Computed values

r²SCAN+rVV10 gives Rb2SiCl6 (Fm-3m) an elastic shear modulus of 11 GPa and a modulus of elasticity of 27 GPa.
r²SCAN predicts that Li3HgN (Pm-3m) has an elastic shear modulus of 32 GPa and a modulus of elasticity of 79 GPa.
r²SCAN predicts that CaTh₄Pd₁₅ (No. 123) has an elastic shear modulus of 58 GPa and a modulus of elasticity of 153 GPa.
r²SCAN predicts that ZrFe₄Ge₂ (No. 58) has an elastic shear modulus of 66 GPa and a modulus of elasticity of 172 GPa.